Simulation summary

Bi<sub>2</sub>CdK<sub>2</sub>Sr (P-4m2, No. 115) was studied in r2SCAN meta-GGA, where its bulk elastic modulus equals 19 GPa. an Al<sub>2</sub>PdTi<sub>3</sub>(100) slab (Cmmm, No. 65) (5.7 Å film) was studied in HLE17, where its work function Φ equals 4.17 eV. Within DFT (PBEsol), a CuLi<sub>2</sub>Sn<sub>2</sub>(001) slab (I4<sub>1</sub>/amd, No. 141) (9.6 Å film) is found to have a surface energy per unit area of 0.98 J/m2. A V<sub>Se</sub><sup>0</sup> center in BiClO<sub>3</sub>Se (P2<sub>1</sub>2<sub>1</sub>2<sub>1</sub>, No. 19) (24-atom cell) was studied in r2SCAN meta-GGA, where its net μ<sub>spin</sub> per cell equals 2 Bohr magnetons and its largest single-site spin moment (m<sub>max</sub>) equals 0.703 Bohr magnetons. Within r2SCAN meta-GGA, a neutral Mg vacancy in MgYAgCu (F-43m) (32-atom cell) is found to have an average outward relaxation of the first-neighbor shell around the defect of 0.102 angstrom and a maximum host-atom displacement of 0.129 angstrom. Within DFT (PBEsol), a Ga<sub>Al</sub> center in AlPd<sub>3</sub> (P4/mbm, No. 127) (1 in 8) is found to have a substitutional energy of 0.58 eV. A Cl<sub>F</sub> center in Cs<sub>3</sub>F<sub>3</sub>O<sub>3</sub>Te (R3, No. 146) (1 in 9) was studied in MS-B86bl (remark: doubtful: it includes the strain energy of another functional's geometry), where its substitutional energy equals 1.83 eV. Within DFT (PBEsol), Ca4N2ClI (R-3m) is found to have a calculated minimum direct band gap of 2.301 eV. NaAl2TaO6 (R-3) was studied in DFT (PBEsol), where its polycrystalline shear modulus in the Voigt-Reuss-Hill approximation equals 81.65 GPa, its Young's modulus (Voigt–Reuss–Hill average) equals 206.6 GPa, its c<sub>11</sub> equals 266.5 GPa, its c<sub>12</sub> equals 75.03 GPa, its c<sub>13</sub> equals 68.86 GPa and its c<sub>33</sub> equals 372.1 GPa. Within r2SCAN meta-GGA, Gd substituting for Nb in Mg3Nb6O11 (P-3m1) (1 in 12) (remark: doubtful: it includes the strain energy of another functional's geometry) is found to have a substitutional energy of 0.59 eV. A Se<sub>Te</sub> center in MoS<sub>7</sub>TeW<sub>3</sub> (P3m1, No. 156) (1 in 4) was studied in DFT-LDA (remark: doubtful: it includes the strain energy of another functional's geometry), where its substitutional energy equals -1.17 eV. Within DFT (PBEsol), Fe<sub>5</sub>NiPt<sub>4</sub> (Pmmm, No. 47) (remark: without LO-TO splitting) is found to have a highest optical phonon frequency at Γ of 259 cm-1.